Computed values

Within PBEsol, the band of the symmetric Si-H stretch of SiH3 bonded to Ge (one mode per cell) at the reacting site after the step SiH4(g) → SiH3* + H* (at neighbouring atoms of two dimers in one row (bare Ge and bare Ge)) on (2×1) reconstruction of clean Si(001) (2.4 nm² surface cell) (remark: the product may have lower forms) is found to have a mean length of the stretching bonds of 1.498 Å.
The band of the O-H stretch of weakly hydrogen-bonded OH bonded to Si (3 modes per cell) at the reacting site after the step O-H* + HfCl4 → O-HfCl3* + HCl on a-SiO2 with 4.1 surface OH sites per nm² (1.5 nm² surface cell) was studied in r2SCAN+rVV10 (remark: one small patch, and a learned potential made the glass; the product may have lower forms), where its mean length of the stretching bonds equals 0.965 Å, its Cartesian force constant between the bond's two atoms (along the bond) equals 47.9 eV/Å² and its hydrogen-bond length from H to Cl or O equals 2.43 Å.